Calculated properties

According to RPBE ΔSCF on r²SCAN+rVV10 geometries, a surface Co atom (bonded to 7 Si, and to Ti of the adsorbate; 0.5 Å below the adsorbate-free surface's top heavy atom) beside intact adsorbed TiBr4 on adsorbate-free CoSi$_{2}$(111) cut to expose an intact Si-Co-Si sandwich layer (coverage 0.91 × 10¹⁴ cm⁻²) (remark: its lab check passed, but had no case like this; partly dissociated, with a bond stretched by over 18%; at best metastable, as a reacted form is lower) has a XPS chemical shift of Co 2p3/2 from the substrate component of 0.26 eV.
At the r²SCAN ΔSCF on r²SCAN+rVV10 geometries level, a surface Co atom (bonded to 9 Co, and to I of the adsorbate; level with the adsorbate-free surface's top heavy atom; one of 7 alike) beside intact adsorbed HfI4 on clean Co(0001) (coverage 1.19 × 10¹⁴ cm⁻²) (remark: its lab check passed, but had no case like this; about the mean of a spin-split line) shows a XPS chemical shift of Co 2p3/2 from the substrate component of -0.14 eV, an initial-state contribution to the Co 2p3/2 core-level shift relative to the substrate peak of -0.13 eV and a Co 2p3/2 XPS shift due to final-state effects, measured from the substrate's own peak of -0.01 eV.
According to PBEsol ΔSCF on r²SCAN+rVV10 geometries, a Co atom (bonded to 3 C and N, and to 3 Cu of the surface) of intact adsorbed Co(CO)3(NO) on clean Cu(111) (coverage 1.14 × 10¹⁴ cm⁻²) (remark: not checked against measurements; less sure for a transition metal in a compound) has a vacuum-referenced Co 2p3/2 BE shift (WF of the adsorbate-free surface added) from Co coordinated to N and 3 C in Co(CO)$_{3}$(NO) vapor of -3.14 eV.